Compound & Space group & Theory & Result \\
\hline
Ra3RhO6 & C2/m, No. 12 & r2SCAN meta-GGA & mean Bader charge on radium atoms 1.61 e; mean Bader charge on rhodium atoms 2.01 e; mean Bader charge on oxygen atoms -1.14 e \\
Ba6Au2P & Pnnm & r2SCAN meta-GGA & mean Bader charge on barium atoms 0.93 e; mean Bader charge on gold atoms -1.81 e; mean Bader charge on phosphorus atoms -1.99 e \\
TiRuCl6 & P31m & r2SCAN+U+rVV10 & mean Bader charge on titanium atoms 2.02 e; mean Bader charge on ruthenium atoms 0.96 e; mean Bader charge on chlorine atoms -0.50 e \\
PtAu14Sn & Amm2, No. 38 & r2SCAN meta-GGA & mean Bader charge on platinum atoms -0.29 e; mean Bader charge on gold atoms -0.05 e; mean Bader charge on tin atoms 0.96 e \\
Mg2In5Bi5 & C2/m, No. 12 & r2SCAN+rVV10 & mean Bader charge on magnesium atoms 1.46 e; mean Bader charge on indium atoms 0.20 e; mean Bader charge on bismuth atoms -0.79 e \\
Zr3Mn7Fe2 & R-3m, No. 166 & r2SCAN meta-GGA & mean Bader charge on zirconium atoms 1.31 e; mean Bader charge on manganese atoms -0.38 e; mean Bader charge on iron atoms -0.64 e \\
BaRh2SnSb & P4/nmm & r2SCAN meta-GGA & mean Bader charge on barium atoms 1.26 e; mean Bader charge on rhodium atoms -0.76 e; mean Bader charge on tin atoms 0.27 e; mean Bader charge on antimony atoms 0.00 e \\
CsAc2F7 & Cmmm, No. 65 & r2SCAN meta-GGA & mean Bader charge on cesium atoms 0.94 e; mean Bader charge on actinium atoms 2.48 e; mean Bader charge on fluorine atoms -0.84 e \\
La6Co13Pb & I4/mcm & r2SCAN meta-GGA & mean Bader charge on lanthanum atoms 1.06 e; mean Bader charge on cobalt atoms -0.34 e; mean Bader charge on lead atoms -1.98 e \\
AgCu2AlSe4 & I-42m, No. 121 & r2SCAN meta-GGA & mean Bader charge on silver atoms 0.36 e; mean Bader charge on copper atoms 0.51 e; mean Bader charge on aluminum atoms 2.19 e; mean Bader charge on selenium atoms -0.89 e \\
KSnI2Br & P21/m, No. 11 & r2SCAN+rVV10 & mean Bader charge on potassium atoms 0.85 e; mean Bader charge on tin atoms 1.03 e; mean Bader charge on iodine atoms -0.61 e; mean Bader charge on bromine atoms -0.66 e \\
In5Sn7 & Pmm2 & r2SCAN meta-GGA & mean Bader charge on indium atoms 0.08 e; mean Bader charge on tin atoms -0.06 e \\
BaCa2VF8 & P2/m, No. 10 & r2SCAN+U & mean Bader charge on barium atoms 1.70 e; mean Bader charge on calcium atoms 1.70 e; mean Bader charge on vanadium atoms 1.64 e; mean Bader charge on fluorine atoms -0.84 e \\
La2Pd9Ga & Cmmm, No. 65 & r2SCAN meta-GGA & mean Bader charge on lanthanum atoms 1.69 e; mean Bader charge on palladium atoms -0.43 e; mean Bader charge on gallium atoms 0.45 e \\
C13H9ClO2 & P-1, No. 2 & r2SCAN+rVV10 & mean Bader charge on carbon atoms 0.15 e; mean Bader charge on hydrogen atoms 0.08 e; mean Bader charge on oxygen atoms -1.21 e; mean Bader charge on chlorine atoms -0.26 e \\
Ba3Ca2Ag2 & C2/m, No. 12 & r2SCAN meta-GGA & mean Bader charge on barium atoms 0.83 e; mean Bader charge on calcium atoms 0.76 e; mean Bader charge on silver atoms -2.00 e \\
AlPTe4 & P-42c, No. 112 & r2SCAN+rVV10 & mean Bader charge on aluminum atoms 2.00 e; mean Bader charge on phosphorus atoms -0.28 e; mean Bader charge on tellurium atoms -0.43 e \\
TiCr4Al & F-43m, No. 216 & r2SCAN meta-GGA & mean Bader charge on titanium atoms 1.26 e; mean Bader charge on chromium atoms -0.55 e; mean Bader charge on aluminum atoms 0.93 e \\
Rb2PaUS6 & Fm-3m & r2SCAN+rVV10 & mean Bader charge on rubidium atoms 0.85 e; mean Bader charge on protactinium atoms 2.34 e; mean Bader charge on uranium atoms 2.18 e; mean Bader charge on sulfur atoms -1.04 e \\
Mg2AuGe & P4/mmm & r2SCAN meta-GGA & mean Bader charge on magnesium atoms 1.60 e; mean Bader charge on gold atoms -1.85 e; mean Bader charge on germanium atoms -1.34 e \\
LaPt2 & P6/mmm, No. 191 & r2SCAN meta-GGA & mean Bader charge on lanthanum atoms 1.75 e; mean Bader charge on platinum atoms -0.88 e \\
Cs2Rb3Br3F2 & I4/mmm, No. 139 & r2SCAN+rVV10 & mean Bader charge on cesium atoms 0.87 e; mean Bader charge on rubidium atoms 0.86 e; mean Bader charge on bromine atoms -0.86 e; mean Bader charge on fluorine atoms -0.88 e \\
YMO & P21/m, No. 11 & r2SCAN+U & mean Bader charge on yttrium atoms 2.25 e; mean Bader charge on manganese atoms 1.78 e; mean Bader charge on oxygen atoms -1.34 e \\
alpha-V5As3 & - & r2SCAN meta-GGA & mean Bader charge on vanadium atoms 0.82 e; mean Bader charge on arsenic atoms -1.37 e \\
C12H8CoN4O2 & P21/c, No. 14 & r2SCAN+rVV10 & mean Bader charge on cobalt atoms 1.35 e; mean Bader charge on carbon atoms 0.41 e; mean Bader charge on oxygen atoms -1.23 e; mean Bader charge on nitrogen atoms -1.11 e; mean Bader charge on hydrogen atoms 0.08 e \\
PdAu6 & R-3m, No. 166 & r2SCAN meta-GGA & mean Bader charge on palladium atoms 0.09 e; mean Bader charge on gold atoms -0.02 e \\
LiIO3 & P42/n & r2SCAN meta-GGA & mean Bader charge on lithium atoms 0.91 e; mean Bader charge on iodine atoms 2.69 e; mean Bader charge on oxygen atoms -1.20 e \\
Y3Mg3Rh2Ga & P-62m, No. 189 & r2SCAN meta-GGA & mean Bader charge on yttrium atoms 1.55 e; mean Bader charge on magnesium atoms 1.39 e; mean Bader charge on rhodium atoms -2.90 e; mean Bader charge on gallium atoms -3.01 e \\
V3Mo2Cr & Cmmm, No. 65 & r2SCAN meta-GGA & mean Bader charge on vanadium atoms 0.58 e; mean Bader charge on molybdenum atoms -0.74 e; mean Bader charge on chromium atoms -0.27 e \\
MoCo2Ge3 & Pmc21, No. 26 & r2SCAN meta-GGA & mean Bader charge on molybdenum atoms 0.45 e; mean Bader charge on cobalt atoms -0.05 e; mean Bader charge on germanium atoms -0.12 e \\
Mg5CuZn & P4/mmm & r2SCAN meta-GGA & mean Bader charge on magnesium atoms 1.36 e; mean Bader charge on copper atoms -4.00 e; mean Bader charge on zinc atoms -2.81 e \\
Ti3FePd12 & P4/mmm, No. 123 & r2SCAN meta-GGA & mean Bader charge on titanium atoms 1.59 e; mean Bader charge on iron atoms 0.83 e; mean Bader charge on palladium atoms -0.47 e \\